Simulation summary

Si₃N₄ [P31c] (α-Si₃N₄ prototype, [1̄21̄0] shear on (0001), all other stresses held at zero) was studied in DFT-r2SCAN (remark: the indices depend on the axes' setting, which may be turned 180° about c from the usual one), where its ε⊥ (normal to the slip plane) at shear strain γ = 21% equals -1.4 %, its ε⊥ (normal to the slip plane) at shear strain γ = 24.5% equals -2.0 %, its ε⊥ (normal to the slip plane) at shear strain γ = 28% equals -2.8 %, its ε⊥ (normal to the slip plane) at shear strain γ = 29.8% equals -3.3 % and its ε⊥ (normal to the slip plane) at shear strain γ = 30.6% equals -3.8 %.